Simulation summary

[PET-OMAD-S (machine-learned potential)] MgCdZnTe3 [R3m]: bulk modulus = 40 GPa
[PBEsol+U] Zr3TiO [Pm-3m]: bulk modulus = 141 GPa
[DFT-r2SCAN] AlB2-type ZrB2: bulk modulus = 244 GPa [experiment: bulk modulus = 218 GPa]
[PET-OMAD-S (machine-learned potential)] Sc2CuRu [P4/mmm]: bulk modulus = 118 GPa